Formula & Space group & System & Functional & Remark & E_form [eV/atom] \\
\hline
MoWRu₄Co₂ & P-6m2 & 2 + 2 superlattice & MACE-MPA-0 (machine-learned potential) & - & 0.12 \\
GaBP₂O₈ & P-4 & 2 + 2 superlattice & SevenNet-0+D3(BJ) (machine-learned potential) & - & -2.25 \\
gamma-MoNi₃ & - & - & GGA-PBE & - & -0.10 \\
Ni7Sn2Si2 & P3m1 & 4 + 4 superlattice & optB88-vdW & doubtful: it includes the strain energy of another functional's geometry & -0.23 \\
AgCuIn₂S₄ & I-4 & - & AM05 & - & -0.43 \\
SnPtSSeTe₂ & P3m1 & 1 + 1 superlattice & PBE+D3(BJ) & - & -0.31 \\
TaTiCN & P3m1 & - & GGA-PBE & - & -0.82 \\
Zr₃CN & R32 & - & MACE-MPA-0 (machine-learned potential) & - & -1.11 \\
SnGe₃Te₂Se₂ & R3m & 2 + 2 superlattice & r²SCAN & - & -0.15 \\
CsSnClIBr & P4/mmm & 2 + 2 superlattice & GGA-PBEsol & doubtful: it includes the strain energy of another functional's geometry & -1.30 \\
NaLiClI & R3m & - & PET-MAD-S 1.6+D3(BJ) (machine-learned potential) & - & -1.86 \\
WMoSe₂S₂ & P3m1 & 4 + 4 superlattice & DFT-LDA & - & -0.86 \\
AgAuCu₂Sn₂ & I4mm & 1 + 1 superlattice & DFT-LDA & doubtful: it includes the strain energy of another functional's geometry & -0.04 \\
TiNbRu₄Al₂ & P4/mmm & 1 + 1 superlattice & r²SCAN & doubtful: it includes the strain energy of another functional's geometry & -0.74 \\
TaNbC₂ & P-6m2 & - & GGA-PBE & - & -0.22 \\
Ta₂Nb₂C₂TeS & Pmm2 & 1 + 1 superlattice & GGA-PBEsol & doubtful: it includes the strain energy of another functional's geometry & -0.38 \\